Relaxed structures from a DFT study of N on Te's site at the Cd core of the 30° Shockley partial in CdTe (F-43m)

They can include metastable forms and reference structures, such as a clean host or a free molecule. Learned potentials proposed many of the starting structures, and made any amorphous part.

The defect in the dipole's cell (Cd288NTe287, charge -1), relaxed in r2SCAN:
576
Lattice="24.8616 -22.7179 1.0841 23.4425 22.7179 -1.3517 0 0 18.5481" pbc="T T T"
Cd 33.152 11.867 -0.678
Te 30.493 10.892 -0.561
Cd 17.138 11.747 -0.572
Cd 25.19 11.774 -0.571
Te 17.141 14.614 -0.556
Te 27.872 7.105 -0.468
Cd 22.509 7.995 -0.467
Cd 30.527 8.07 -0.533
Te 22.501 10.839 -0.501
Te 25.186 14.618 -0.479
Cd 19.845 15.531 -0.486
Cd 27.862 15.593 -0.523
Cd 27.952 4.279 -0.367
Te 19.89 18.389 -0.396
Te 27.899 18.432 -0.425
Cd 22.6 19.325 -0.394
Te 30.863 -0.489 -0.14
Cd 17.451 0.376 -0.057
Cd 25.517 0.482 -0.139
Cd 33.476 0.528 -0.127
Te 20.354 -4.254 0.125
Cd 23.012 -3.308 0.059
Cd 31.095 -3.329 0.104
Te 36.618 -4.209 0.207
Te 17.756 -8.04 0.341
Cd 36.606 -7.099 0.325
Cd 15.041 -3.25 0.343
Cd 12.403 -7.08 0.611
Cd 39.333 -3.389 0.609
Te 9.729 -8.035 0.727
Te 12.399 -4.283 0.689
Cd 7.134 -3.291 0.845
Te 47.592 -0.535 0.849
Te 39.582 -0.505 0.912
Cd 44.952 0.447 0.911
Te 7.235 -0.454 0.965
Cd 4.598 0.487 1.084
Te 4.873 3.325 1.325
Cd 7.598 4.248 1.336
Cd 39.942 4.38 1.319
Te 7.662 7.106 1.441
Te 39.916 7.183 1.404
Cd 37.226 0.768 1.575
Te 13.123 3.179 1.618
Te 37.238 3.523 1.639
Cd 10.383 7.978 1.554
Cd 34.521 8.139 1.626
Te 34.509 10.947 1.641
Cd 13.103 11.779 1.642
Te 15.773 7.037 1.735
Cd 15.783 4.169 1.785
Te 31.887 7.125 1.788
Cd 18.459 7.972 1.822
Te 18.47 10.831 1.773
Te 26.482 10.878 1.828
Cd 21.163 11.759 1.828
Cd 29.155 11.825 1.775
Te 21.17 14.611 1.845
Te 29.177 14.658 1.805
Te 21.269 3.303 1.937
Cd 31.923 4.308 1.871
Te 23.86 7.082 1.875
Cd 26.527 8.047 1.86
Cd 23.864 15.546 1.855
Te 23.904 18.396 1.939
Cd 26.588 19.38 1.904
Cd 13.599 0.305 1.99
Te 29.297 3.309 1.97
Cd 23.935 4.249 1.969
Te 26.872 -0.484 2.191
Te 34.861 -0.493 2.206
Cd 21.511 0.479 2.174
Cd 29.516 0.487 2.173
Te 18.875 -0.487 2.258
Cd 24.402 -18.456 2.441
Te 24.379 -4.257 2.383
Te 32.487 -4.251 2.443
Cd 27.046 -3.316 2.374
Te 21.715 -19.437 2.51
Te 24.472 -15.616 2.527
Cd 27.161 -14.662 2.501
Te 27.177 -11.816 2.524
Cd 29.867 -10.885 2.54
Te 21.777 -8.032 2.541
Te 29.851 -8.032 2.495
Cd 24.449 -7.091 2.484
Cd 35.181 -3.364 2.487
Cd 19.006 -3.309 2.452
Cd 19.165 -14.62 2.62
Te 35.268 -11.866 2.622
Cd 21.806 -10.86 2.567
Cd 32.538 -7.117 2.55
Te 16.371 -4.29 2.628
Te 19.126 -11.802 2.663
Te 37.959 -8.058 2.656
Cd 16.411 -7.099 2.671
Cd 13.751 -10.853 2.847
Cd 40.665 -7.17 2.848
Te 13.746 -8.043 2.913
Te 40.707 -4.296 2.922
Cd 43.432 -3.387 3.013
Cd 11.119 -3.283 3.035
Cd 8.404 -7.085 3.058
Te 8.439 -4.262 3.147
Te 43.594 -0.531 3.221
Cd 40.985 0.508 3.234
Te 11.191 -0.476 3.328
Cd 8.58 0.53 3.266
Te 3.269 -0.489 3.398
Cd 0.617 0.451 3.45
Te 41.18 3.315 3.618
Te 8.953 3.343 3.664
Cd 38.575 8.124 3.739
Cd 11.725 4.177 3.868
Te 11.713 7.048 3.897
Te 35.887 7.225 3.94
Cd 35.841 4.431 3.976
Te 14.443 10.831 3.981
Cd 33.154 11.871 3.979
Te 17.217 3.281 4.148
Cd 14.415 7.954 4.052
Cd 30.529 8.073 4.114
Te 30.495 10.895 4.1
Cd 17.143 11.751 4.108
Te 17.142 14.618 4.091
Cd 27.863 15.594 4.148
Te 33.271 3.334 4.204
Cd 19.886 4.226 4.248
Te 19.828 7.071 4.156
Te 27.873 7.108 4.192
Cd 22.513 8 4.208
Te 22.503 10.843 4.163
Cd 25.193 11.776 4.229
Te 25.186 14.621 4.184
Cd 19.846 15.531 4.177
Te 27.899 18.434 4.215
Te 25.303 3.307 4.303
Cd 27.951 4.282 4.29
Te 19.89 18.389 4.251
Cd 22.601 19.323 4.285
Te 14.908 -0.507 4.5
Te 22.874 -0.479 4.503
Te 30.861 -0.481 4.521
Cd 25.52 0.484 4.499
Cd 33.477 0.531 4.515
Cd 17.528 0.471 4.582
Cd 28.407 -18.456 4.732
Te 28.419 -4.255 4.705
Cd 23.021 -3.307 4.698
Cd 31.092 -3.322 4.748
Te 25.709 -19.425 4.753
Cd 20.429 -18.445 4.836
Te 28.492 -15.607 4.816
Cd 23.149 -14.654 4.85
Cd 31.195 -14.678 4.848
Cd 25.829 -10.873 4.841
Te 25.805 -8.032 4.806
Cd 28.483 -7.1 4.807
Te 20.368 -4.263 4.771
Te 36.619 -4.211 4.839
Te 20.467 -15.614 4.929
Te 23.147 -11.818 4.881
Te 31.221 -11.82 4.86
Cd 33.926 -10.919 4.937
Te 33.918 -8.045 4.875
Cd 20.425 -7.087 4.866
Cd 15.025 -3.286 4.946
Cd 17.779 -10.864 4.997
Te 17.763 -8.047 4.986
Cd 36.606 -7.101 4.956
Te 15.094 -11.784 5.164
Cd 39.334 -3.391 5.239
Cd 12.406 -7.09 5.251
Te 12.394 -4.283 5.349
Te 9.728 -8.031 5.374
Cd 7.137 -3.296 5.48
Te 39.586 -0.508 5.544
Te 47.591 -0.537 5.499
Te 7.251 -0.458 5.59
Cd 44.951 0.446 5.551
Cd 4.61 0.486 5.726
Cd 12.497 0.301 5.828
Te 4.882 3.324 5.962
Cd 7.611 4.241 5.997
Cd 39.949 4.378 5.954
Te 39.922 7.18 6.042
Te 7.664 7.1 6.087
Cd 37.23 0.763 6.208
Te 13.043 3.169 6.186
Cd 10.389 7.958 6.236
Te 37.247 3.518 6.275
Cd 34.513 8.148 6.27
Te 34.474 10.954 6.316
Cd 13.082 11.786 6.279
Cd 15.757 4.079 6.446
Te 15.758 6.977 6.379
Te 31.879 7.137 6.439
Te 18.506 10.82 6.43
Cd 31.915 4.32 6.516
Te 23.876 7.099 6.532
Cd 18.433 7.958 6.471
Cd 26.555 8.073 6.532
Cd 21.225 11.742 6.537
Cd 29.145 11.79 6.452
Te 21.175 14.598 6.499
Te 29.163 14.638 6.462
Te 21.28 3.306 6.581
Te 29.28 3.352 6.647
Cd 23.939 4.273 6.611
Te 26.467 10.893 6.618
Cd 23.89 15.479 6.563
Te 23.913 18.349 6.595
Cd 26.584 19.368 6.551
Te 26.872 -0.472 6.835
Te 34.866 -0.497 6.843
Cd 21.523 0.48 6.809
Cd 29.506 0.526 6.825
Te 18.887 -0.479 6.892
Te 24.384 -4.248 7.026
Cd 27.05 -3.306 7.015
Te 21.713 -19.437 7.146
Cd 24.399 -18.455 7.075
Cd 27.159 -14.661 7.135
Te 29.852 -8.033 7.129
Cd 24.451 -7.083 7.124
Te 32.491 -4.255 7.076
Cd 35.185 -3.367 7.122
Cd 18.989 -3.306 7.073
Te 24.471 -15.616 7.161
Te 27.177 -11.816 7.158
Cd 21.815 -10.856 7.207
Cd 29.866 -10.885 7.173
Te 21.781 -8.028 7.185
Cd 32.54 -7.119 7.18
Cd 19.171 -14.621 7.258
Te 35.258 -11.88 7.269
Te 19.138 -11.803 7.305
Te 37.951 -8.054 7.292
Cd 16.407 -7.086 7.303
Te 16.355 -4.28 7.26
Cd 13.719 -10.852 7.497
Cd 40.656 -7.164 7.487
Te 13.742 -8.041 7.557
Te 40.699 -4.292 7.559
Cd 8.377 -7.093 7.704
Cd 43.422 -3.383 7.652
Cd 11.078 -3.227 7.668
Te 8.423 -4.272 7.788
Te 43.59 -0.528 7.858
Cd 8.645 0.415 7.91
Cd 40.981 0.509 7.87
Te 3.272 -0.499 8.032
Cd 0.627 0.463 8.086
Te 11.237 -0.493 8.156
Te 8.933 3.275 8.313
Te 41.181 3.315 8.257
Cd 38.576 8.122 8.374
Cd 11.707 4.03 8.525
Te 11.717 6.95 8.549
Cd 35.846 4.429 8.608
Te 35.891 7.221 8.573
Te 14.422 10.818 8.606
Cd 33.053 11.858 8.648
Cd 14.392 7.94 8.674
Cd 30.49 8.108 8.741
Cd 17.117 11.749 8.721
Te 17.133 14.617 8.723
Te 17.216 3.236 8.795
Te 33.278 3.331 8.836
Te 19.84 7.069 8.789
Te 22.643 10.868 8.842
Te 30.384 10.917 8.842
Cd 19.838 15.533 8.817
Cd 27.827 15.572 8.812
Te 25.31 3.331 8.943
Cd 19.871 4.222 8.882
Te 27.822 7.214 8.925
Cd 22.513 8.037 8.866
Te 25.207 14.481 8.863
Te 19.884 18.393 8.884
Te 27.896 18.413 8.858
Cd 22.59 19.341 8.901
Te 14.87 -0.559 8.967
Cd 27.927 4.387 8.96
Te 22.876 -0.462 9.148
Te 30.869 -0.489 9.146
Cd 25.521 0.507 9.141
Cd 17.453 0.38 9.222
Cd 33.481 0.53 9.151
Te 28.423 -4.257 9.341
Cd 23.015 -3.293 9.336
Cd 25.463 11.587 9.311
Te 25.71 -19.416 9.388
Cd 28.41 -18.454 9.365
Te 25.809 -8.033 9.443
Cd 28.487 -7.102 9.443
Te 20.359 -4.245 9.403
Cd 31.098 -3.33 9.382
Cd 20.429 -18.445 9.473
Te 28.488 -15.605 9.452
Cd 23.153 -14.655 9.487
Cd 31.187 -14.671 9.482
Te 23.152 -11.819 9.52
Te 31.216 -11.815 9.496
Cd 25.833 -10.874 9.479
Te 33.914 -8.035 9.511
Cd 20.423 -7.071 9.503
Te 36.619 -4.21 9.478
Te 20.47 -15.615 9.567
Cd 17.785 -10.854 9.629
Cd 33.917 -10.904 9.571
Te 17.761 -8.037 9.619
Cd 36.604 -7.099 9.596
Cd 15.037 -3.252 9.621
Te 15.104 -11.785 9.79
Cd 12.386 -7.089 9.892
Cd 39.332 -3.389 9.88
Te 9.71 -8.045 10.012
Te 12.393 -4.291 9.966
Cd 7.13 -3.306 10.129
Te 47.588 -0.523 10.128
Te 7.235 -0.467 10.243
Te 39.585 -0.506 10.182
Cd 44.947 0.453 10.186
Cd 4.6 0.484 10.362
Te 4.873 3.322 10.599
Cd 7.597 4.246 10.613
Cd 39.947 4.378 10.592
Te 7.659 7.103 10.716
Te 39.924 7.18 10.678
Cd 37.229 0.765 10.847
Cd 10.379 7.977 10.828
Te 13.122 3.173 10.893
Te 37.246 3.518 10.913
Cd 34.502 8.133 10.899
Te 34.496 10.942 10.915
Cd 13.087 11.781 10.915
Te 15.773 7.035 11.009
Te 18.474 10.834 11.047
Cd 15.783 4.166 11.059
Cd 31.924 4.331 11.143
Te 31.87 7.139 11.061
Te 23.985 7.2 11.149
Cd 18.458 7.977 11.095
Cd 26.507 8.684 11.119
N 26.499 10.867 11.1
Cd 28.552 11.62 11.07
Cd 21.18 11.73 11.104
Te 29.114 14.494 11.082
Te 21.183 14.601 11.119
Cd 23.894 15.542 11.132
Te 29.3 3.329 11.244
Te 21.319 3.356 11.213
Cd 23.981 4.362 11.243
Te 23.901 18.392 11.215
Cd 26.583 19.378 11.179
Cd 13.588 0.296 11.262
Cd 21.528 0.526 11.448
Cd 29.515 0.507 11.448
Te 18.895 -0.464 11.532
Te 26.876 -0.475 11.465
Te 34.867 -0.498 11.48
Cd 27.049 -3.308 11.648
Cd 24.401 -18.454 11.714
Te 32.492 -4.258 11.715
Te 24.383 -4.249 11.656
Cd 19.011 -3.29 11.726
Te 21.714 -19.432 11.784
Te 24.472 -15.615 11.801
Cd 27.161 -14.662 11.775
Te 27.178 -11.817 11.798
Cd 21.815 -10.856 11.841
Cd 29.867 -10.886 11.814
Te 21.781 -8.028 11.816
Te 29.852 -8.034 11.769
Cd 24.452 -7.084 11.758
Cd 32.54 -7.122 11.824
Cd 35.184 -3.368 11.76
Cd 19.171 -14.62 11.893
Te 35.256 -11.868 11.895
Te 19.137 -11.802 11.939
Te 37.95 -8.057 11.93
Cd 16.41 -7.094 11.945
Te 16.377 -4.282 11.902
Cd 13.735 -10.853 12.119
Cd 40.654 -7.166 12.122
Te 13.745 -8.043 12.186
Te 40.7 -4.293 12.197
Cd 8.313 -7.163 12.334
Cd 43.422 -3.379 12.287
Cd 11.088 -3.315 12.31
Te 8.412 -4.324 12.422
Te 43.59 -0.525 12.495
Cd 8.58 0.523 12.542
Cd 40.981 0.51 12.508
Te 11.183 -0.503 12.601
Te 3.266 -0.491 12.672
Cd 0.619 0.461 12.724
Te 8.953 3.336 12.938
Te 41.18 3.316 12.895
Cd 25.471 11.589 12.892
Cd 38.575 8.121 13.009
Cd 11.724 4.175 13.141
Cd 35.845 4.428 13.247
Te 11.709 7.045 13.171
Te 35.89 7.22 13.205
Te 14.428 10.83 13.25
Cd 33.048 11.859 13.2
Te 27.811 7.202 13.34
Cd 14.411 7.953 13.322
Te 30.378 10.906 13.255
Te 17.227 3.288 13.42
Te 19.843 7.083 13.423
Cd 22.519 8.047 13.423
Cd 30.483 8.095 13.388
Te 22.646 10.876 13.37
Cd 17.123 11.756 13.362
Te 25.21 14.478 13.391
Te 17.135 14.622 13.36
Cd 19.842 15.536 13.422
Cd 27.827 15.576 13.361
Te 33.277 3.33 13.468
Cd 19.897 4.239 13.514
Cd 27.928 4.379 13.513
Te 19.883 18.395 13.52
Te 27.896 18.415 13.482
Cd 22.589 19.343 13.541
Te 25.308 3.33 13.569
Te 14.908 -0.506 13.77
Te 22.88 -0.465 13.773
Te 30.869 -0.491 13.78
Cd 25.525 0.506 13.768
Cd 33.481 0.53 13.786
Cd 17.528 0.476 13.852
Te 25.71 -19.417 14.027
Cd 28.41 -18.455 14.007
Te 20.371 -4.255 14.042
Te 28.421 -4.257 13.976
Cd 23.024 -3.294 13.969
Cd 31.096 -3.331 14.018
Cd 20.427 -18.442 14.111
Te 28.492 -15.607 14.091
Cd 23.151 -14.653 14.125
Cd 31.194 -14.677 14.123
Te 31.218 -11.82 14.136
Cd 25.831 -10.873 14.116
Te 25.806 -8.032 14.079
Cd 20.427 -7.081 14.138
Cd 28.485 -7.101 14.08
Te 36.618 -4.212 14.115
Te 20.469 -15.612 14.204
Te 23.15 -11.817 14.157
Cd 33.923 -10.921 14.215
Te 33.916 -8.047 14.151
Cd 36.603 -7.102 14.233
Cd 15.017 -3.286 14.216
Cd 17.784 -10.861 14.266
Te 17.766 -8.044 14.257
Te 15.101 -11.786 14.424
Cd 12.388 -7.1 14.518
Cd 39.332 -3.39 14.516
Te 9.708 -8.043 14.638
Te 12.388 -4.292 14.62
Cd 7.131 -3.311 14.744
Te 39.585 -0.506 14.82
Te 47.585 -0.522 14.769
Cd 44.943 0.454 14.825
Te 7.248 -0.47 14.861
Cd 4.612 0.486 14.996
Cd 12.493 0.293 15.096
Te 4.884 3.323 15.236
Cd 39.947 4.379 15.23
Cd 7.613 4.242 15.269
Te 39.921 7.181 15.315
Te 7.665 7.1 15.361
Cd 37.229 0.764 15.486
Te 13.042 3.164 15.457
Cd 10.389 7.958 15.511
Cd 34.509 8.144 15.527
Te 34.465 10.951 15.51
Te 37.245 3.518 15.552
Te 15.757 6.977 15.648
Te 26.463 10.888 15.585
Cd 13.082 11.786 15.555
Cd 15.754 4.079 15.713
Te 31.875 7.13 15.684
Cd 18.433 7.959 15.728
Cd 26.559 8.068 15.732
Te 18.505 10.821 15.666
Cd 21.224 11.744 15.67
Cd 29.141 11.793 15.652
Te 21.176 14.6 15.74
Te 29.163 14.639 15.697
Cd 23.893 15.48 15.697
Te 29.28 3.339 15.843
Cd 31.914 4.314 15.773
Te 23.877 7.099 15.768
Te 23.912 18.35 15.831
Cd 26.583 19.37 15.807
Te 21.28 3.306 15.852
Cd 23.939 4.274 15.878
Te 26.872 -0.476 16.099
Te 34.866 -0.498 16.117
Cd 21.522 0.48 16.08
Cd 29.508 0.516 16.072
Te 18.886 -0.479 16.163
Te 24.383 -4.25 16.295
Cd 18.987 -3.306 16.345
Cd 27.049 -3.309 16.285
Te 21.711 -19.431 16.422
Cd 24.398 -18.454 16.351
Te 24.47 -15.614 16.437
Cd 27.159 -14.661 16.41
Te 27.177 -11.816 16.434
Cd 29.866 -10.885 16.449
Te 29.851 -8.033 16.404
Cd 24.451 -7.085 16.395
Te 32.492 -4.257 16.351
Cd 35.185 -3.368 16.398
Cd 19.17 -14.621 16.533
Te 35.258 -11.88 16.546
Cd 21.814 -10.857 16.48
Te 21.78 -8.028 16.457
Cd 32.54 -7.121 16.457
Te 16.353 -4.279 16.529
Te 19.136 -11.803 16.578
Te 37.951 -8.054 16.569
Cd 16.404 -7.086 16.572
Cd 13.713 -10.854 16.742
Te 13.74 -8.044 16.82
Cd 40.656 -7.163 16.758
Te 40.698 -4.292 16.836
Cd 43.421 -3.382 16.923
Cd 11.077 -3.227 16.938
Cd 8.377 -7.093 16.969
Te 8.422 -4.272 17.059
Te 43.588 -0.527 17.133
Cd 40.979 0.51 17.147
Cd 8.644 0.417 17.175
Te 3.271 -0.497 17.301
Te 11.235 -0.493 17.426
Cd 0.626 0.464 17.358
Te 41.178 3.316 17.534
Te 8.935 3.276 17.585
Cd 38.573 8.124 17.645
Cd 11.709 4.031 17.796
Te 11.721 6.952 17.822
Te 35.884 7.225 17.837
Cd 35.839 4.431 17.88
Cd 14.395 7.942 17.944
Te 14.437 10.82 17.876
Te 17.204 3.231 18.065
Te 33.27 3.33 18.102
Cd 19.858 4.21 18.146
Te 19.824 7.059 18.056
Te 14.867 -0.558 18.239
Te 25.303 3.305 18.208
Te 22.869 -0.479 18.417
Cd 28.411 -18.453 18.638
Te 28.42 -4.258 18.613
Te 25.711 -19.415 18.663
Te 28.489 -15.604 18.726
Te 25.806 -8.034 18.716
Cd 28.485 -7.103 18.717
Cd 20.427 -18.444 18.751
Te 20.468 -15.614 18.843
Cd 23.151 -14.655 18.763
Cd 31.188 -14.67 18.756
Te 23.149 -11.82 18.795
Te 31.218 -11.814 18.772
Cd 25.831 -10.875 18.753
Cd 33.92 -10.903 18.849
Te 33.915 -8.033 18.789
Cd 20.419 -7.078 18.775
Cd 17.774 -10.858 18.898
Te 15.089 -11.783 19.049
